## otherwise hydrogen-terminated Si(110) surface, reaction Ge2H5* → GeH* + GeH4(g) (elimination from an adsorbed fragment; the group's GeH3 leaves with one of its own H atoms) at two bonded surface atoms (Si-Ge2H5 and Si-H), in-plane supercell area 1.25 nm²
rev-vdW-DF2//r2SCAN+rVV10 results
remark: not checked against measurements
activation barrier: 1.43 eV
reverse barrier (from the adsorbed products): 0.28 eV
overall barrier (largest rise from any state to a later one, desorption included): 1.43 eV

## amorphous Al2O3 with 7.2 OH per nm², reaction C3H9OSi* + H* → C3H10OSi at a full inhibitor layer of chlorotrimethylsilane (bound by SiMe3Cl + H* → SiC3H9* + HCl; 2.7 per nm²), 1.11 nm² cell
HSE06-D3(BJ)//r2SCAN+rVV10 results
remark: r2SCAN+rVV10 missed its lab check on layers' densities and losses; one patch of a glass that a learned potential made; the slab has a lower form
activation barrier: 0.48 eV
reaction energy (to the adsorbed products): 0.35 eV
reaction energy (to the separated products): 1.48 eV
desorption energy of the gaseous product: 1.13 eV

## uncovered Ru(0001) surface, reaction Cl* + H* → HCl (ligand's removal by adsorbed hydrogen; following HCl → Cl* + H*), in-plane supercell area 1.01 nm²
r2SCAN+rVV10 results
remark: not checked against measurements
activation barrier: 2.17 eV
reverse barrier (from the adsorbed products): 0.01 eV
overall barrier (largest rise from any state to a later one, desorption included): 2.62 eV

## clean (111) surface of copper, reaction Hthd → C11H19O2* + H* (by C-H scission; Hthd = 2,2,6,6-tetramethyl-3,5-heptanedione (enol)), in-plane cell area 1.48 nm²
r2SCAN+rVV10 results
remark: this method missed its lab check on barriers
activation barrier (from the adsorbed state): 1.37 eV
transition-state energy (relative to the separated reactants): 0.36 eV